DFT results

crystal, space group, system, functional, remark, ⁹¹Zr quadrupole coupling constant CQ [MHz]
monoclinic ZrO2, P21/c, "As on O's site, charge +2, spin 1/2, on the O site with 3 Zr at a mean 2.09 Å, about C1 symmetry, nucleus: Zr with 6 O at 2.05 to 2.21 Å and 1 As at 2.58 Å, 2.58 Å from the atom with the most spin", r2SCAN on HSE06 geometries, "this charge is never the stable one; the sign means little, as η is near 1", 39.8